Simulation summary

In₂Zr₉Mg [No. 123], neutral In monovacancy, 24-atom host supercell, chemical potentials taken from the elemental phases by GGA-PBEsol => formation energy 3.90 eV
Cd₆S₄SeTe [No. 146], neutral S monovacancy (site 1 of 2), 24-atom host supercell, chemical potentials taken from the elemental phases by HSE06 (remark: doubtful: it includes the strain energy of another functional's geometry) => formation energy 2.79 eV
Ti12AgZn3 [P4/mmm], neutral Zn vacancy (site 2 of 2), 32-atom cell, from the pure elements by LDA (remark: doubtful: it includes the strain energy of another functional's geometry) => formation energy 3.45 eV
Cd₃PbSe₃Te [No. 25], neutral Cd monovacancy (next to 2 Se and 2 Te), 32-atom host supercell, chemical potentials taken from the elemental phases by OFR2 (remark: doubtful: it includes the strain energy of another functional's geometry) => formation energy 2.50 eV